DFT results

[HSE06-D3(BJ)//r2SCAN+rVV10] amorphous Si3N4 with surface densities of 4.3 NH2 and 4.3 NH per nm², Mo(CO)6 adsorbed on a full inhibitor layer of butyltrihydroxysilane (bound by Si(nBu)(OH)3 + NH2* → SiC4H11O3* + NH3; 3.4 per nm²), less one molecule per cell,, surface cell area 1.16 nm² (remark: not checked against measurements; one patch of a glass that a learned potential made; the reference layer relaxed to a lower form; the slab has a lower form): molecular adsorption energy (negative if bound) = -0.87 eV
[ωB97M-V//PBE0-D3(BJ)] gas-phase reaction SbH2(OEt) → SbH + EtOH (remark: not checked against measurements): reaction enthalpy at 298 K = 95.5 kJ/mol, Gibbs energy of reaction at 298 K and 1 bar = 52 kJ/mol, Gibbs energy of reaction at 500 K and 1 bar = 22 kJ/mol, Gibbs energy of reaction at 700 K and 1 bar = -8 kJ/mol
[r2SCAN-D4//PBE0-D3(BJ)] the gas-phase reaction SnH3(NEtMe) → SnH3(NHMe) + C2H4 (remark: not checked against measurements): activation enthalpy at 298 K (one step) = 242.6 kJ/mol
[PBE0-D3(BJ)//ωB97X-D3(BJ)] gas-phase dissociative ionization e⁻ + MoCl3(NCMe)2 → MoCl3(NCMe)⁺ + MeCN + 2 e⁻, NCMe: acetonitrile (remark: not checked against measurements): thermochemical threshold energy at 0 K = 7.97 eV
[GGA-PBEsol] Ru (P63/mmc), (0001)[1-100] shear test under a steady hydrostatic tensile preload of 2 GPa, otherwise free to deform, stress and strain zeroed after preloading: true shear stress (at 1.4% shear strain) = 2.83 GPa, true shear stress (at 3.5% shear strain) = 6.97 GPa, true shear stress (at 7% shear strain) = 13.2 GPa, true shear stress (at 10.5% shear strain) = 17.2 GPa, true shear stress (at 12.2% shear strain) = 18.1 GPa, true shear stress (at 14% shear strain) = 17.8 GPa
[r2SCAN-D4/SMD//B3LYP-D4 with no outer waters and a literature proton hydration energy] [Sb(OH)3](aq) + H⁺(aq) + Cl⁻(aq) = [SbCl(OH)2](aq) + H2O (remark: not checked against measurements, and ωB97M-V/SMD's mean absolute error on binding constants is 8.1 log units): log10 of the equilibrium constant at 25 °C = 7.8
[rev-vdW-DF2] loss of one H atom from adsorbed CHCHCCHCHC to the Ni(111) surface, leaving CCHCHCCHC* and H* (remark: this method missed its lab check): activation barrier from the adsorbed reactant = 0.64 eV
[r2SCAN+rVV10] one Cu atom on free-standing monolayer 1H-MoSe2 with O in place of one Se of the upper face, where it lands from above, in a periodic sheet of 81 atoms: highest filled level relative to the vacuum (on the atom's side) = -4.35 eV, lowest empty level relative to the vacuum (on the atom's side) = -4.06 eV
[HSE06 on r2SCAN geometries] amorphous InGaZnO4 of low density (5.53 g/cm³), Zn atom (bonded to 4 O; 3.52 Å from the defect) at an O vacancy (charge 0; the missing O was bonded to 1 In, 2 Ga and 1 Zn; nearest metals Ga at 1.7 Å, Zn at 1.8 Å, In at 2.4 Å, Ga at 2.5 Å and Ga at 3.4 Å) (remark: such values missed their lab check; a learned potential made the glass): quadrupole coupling C_Q of ⁶⁷Zn = -25.8 MHz
[ωB97M-V//ωB97X-D3(BJ)] the gas-phase dissociation MoCl5(OH)⁻ → MoCl4(OH)⁻ + Cl (remark: not checked against measurements; far from the other functionals): dissociation energy at 0 K = 1.75 eV
[transition-state theory on optB88-vdW//r2SCAN+rVV10] a-TiO2 with an OH site density of 4.1 sites/nm², tricarbonyl(trimethylenemethane)ruthenium adsorbed on a full inhibitor layer of 3-hexyne (bound by hexyne + H* → C6H11*; 2.7 per nm²), 1.46 nm² supercell, gas pressure 10 Pa (remark: not checked against measurements; one patch of a glass that a learned potential made; with estimated vibrations): log10 of the equilibrium fractional coverage by the intact molecule, ignoring reactions (250 °C) = -8.2
[rev-vdW-DF2] reaction Al(CH3CH(CH2)CH3)3(g) + Ni(PF3)4(g) → NiAl(s) + 3 CH3C(CH2)CH3(g) + 4 PF3(g) + 3/2 H2(g) (remark: this method missed its lab check, putting depositions too far uphill): electronic reaction energy = 2.67 eV, reaction free energy with each gas at 1 bar (200 °C) = -2.71 eV, reaction free energy with each gas at 1 bar (300 °C) = -3.69 eV, reaction free energy with each gas at 1 bar (400 °C) = -4.65 eV